First-principles data

## Ti$_{3}$VAl$_{2}$N$_{2}$ [P$\bar{6}$m2]
rSCAN results
remark: doubtful: it includes the strain energy of another functional's geometry
energy per atom referenced to the P3m1 atomic arrangement: 0.020 meV per atom

## Au$_{2}$SnBi [P$\bar{6}$m2], P$\bar{6}$m2-type order, 50% pairs of dissimilar atoms
HSE results
remark: doubtful: it includes the strain energy of another functional's geometry
energy per atom referenced to the P3m1 atomic arrangement: 1.146 meV per atom

## HfZr3Pb2As2 [P-3m1], P-3m1 order with 17% unlike pairs
r2SCAN+rVV10+SOC results
remark: doubtful: it includes the strain energy of another functional's geometry
energy per atom referenced to the P3m1 atomic arrangement: 0.090 meV per atom

## WSSe [P$\bar{6}$m2], P$\bar{6}$m2-type order, 0% pairs of dissimilar atoms
GFN1-xTB (tight binding) results
remark: doubtful: it relaxed to a cell whose proportions differ from the given one's by over 8%
energy per atom referenced to the P3m1 atomic arrangement: -3.380 meV per atom

## Mg$_{2}$HgCdSe$_{4}$ [P3]
PBE0 results
remark: doubtful: it includes the strain energy of another functional's geometry
energy per atom referenced to the P3m1 atomic arrangement: 0.281 meV per atom